DFT results

| formula | system | method | remark | result |
|---|---|---|---|---|
| gas-phase conversion of Zr(NH2)F3 to Zr(NH2)2F2 via protonolysis by NH3 with release of HF | - | ωB97M-V//ωB97X-D3(BJ) | this method missed its lab check on transition metals' reaction enthalpies | 298 K reaction enthalpy 112.5 kJ mol⁻¹; reaction free energy ΔG at 100 °C and 1 bar 115.1 kJ mol⁻¹; reaction free energy ΔG at 200 °C and 1 bar 115.2 kJ mol⁻¹; reaction free energy ΔG at 300 °C and 1 bar 115.0 kJ mol⁻¹; reaction free energy ΔG at 400 °C and 1 bar 114.5 kJ mol⁻¹ |
| reaction Al(CH3CH(CH2)CH3)(Me-amd)* → Al(Me-amd)* + CH3CH(CH2)CH3* on Al/Cu-terminated η2-CuAl(001) (axes b < c < a) | Me-amd: N,N'-dimethylacetamidinate | optB88-vdW//rev-vdW-DF2 | the same calculation in rev-vdW-DF2 missed its lab check; a much lower path may exist | Ea from the adsorbed reactant 1.72 eV |